Computed values

1. a-InGaZnO₄ (low density, 5.24 g/cc), Zn atom (bonded to 3 O; 1.56 Å from the defect) at an O vacancy (charge 0; the missing O was bonded to 1 In and 2 Zn; nearest metals Zn at 1.6 Å, In at 1.8 Å, Zn at 2.1 Å, Zn at 3.8 Å and In at 4.0 Å): r2SCAN meta-GGA (remark: not checked against measurements; a learned potential made the glass; with the core hole its sign may differ) initial-state Zn 1s binding-energy shift (relative to its element's mean in the defect-free film) 0.82 eV, initial-state Zn 1s binding-energy shift (relative to the same atom without the defect) 0.62 eV